DFT results

| formula | system | theory | remark | common logarithm of the jump frequency in s⁻¹, lowest-barrier step from H on a metal to a hydroxyl group, charge +1, 100 °C | common logarithm of the jump frequency in s⁻¹, lowest-barrier step from H on a metal to a hydroxyl group, charge +1, 250 °C | common logarithm of the jump frequency in s⁻¹, lowest-barrier step from H on a metal to a hydroxyl group, charge +1, 400 °C |
|---|---|---|---|---|---|---|
| an O vacancy holding one H in amorphous In-Al oxide (In:Al = 2:1) | mean over sites | HSE06 + transition-state theory with r2SCAN prefactors | a learned potential made the glass; not checked against measurements | -0.3 | 3.5 | 5.7 |